Computed values

| Formula | Symmetry | Method | Compression modulus [GPa] |
|---|---|---|---|
| YAg3O4 | Pm-3n, no. 223 | DFT (r2SCAN) | 146 |
| ZrCu2Al5 | I4/mmm, no. 139 | DFT (r2SCAN) | 121 |
| Zr2Co2Pb | Cmmm, no. 65 | DFT (r2SCAN) | 109 |
| P2-NaCoO2 | P63/mmc, no. 194 | r2SCAN+U | 158 |
| LiBC | P63/mmc, no. 194 | DFT (r2SCAN) | 159 |
| Mo2BeB | Amm2, no. 38 | DFT (r2SCAN) | 279 |
| LiB6C | Amm2 | DFT (r2SCAN) | 203 |
| Bi6WO12 | R-3, no. 148 | DFT (r2SCAN) | 67 |
| epsilon-VO(PO4) | Cc, no. 9 | DFT (r2SCAN) | 58 |
| Ti4Fe | I4/m, no. 87 | DFT (r2SCAN) | 115 |
| SrSb3O7 | Pnma | DFT (r2SCAN) | 43 |
| ordered CaMg0.5Zn0.5 | Cmcm, no. 63 | DFT (r2SCAN) | 31 |